Computed values

With HSE06, we obtain for Cu4Zn2Ge2S4Te3Se (P1) a theoretical electronic band gap of 1.07 eV.

Calculations on the (311) surface of L12 Ni3Ge (Pm-3m) (4.3 Å film) with r²SCAN yield a work function φ of 4.77 eV.